SevenNet-l3i5 (machine-learned potential) run on monoclinic OSc6Se3Te2 in C2/m finished: formation energy = -1.62 eV/atom
MACE-MPA-0 (machine-learned potential) run on orthorhombic CoGe4Mn2RuY2 in C222 finished: formation energy = -0.58 eV/atom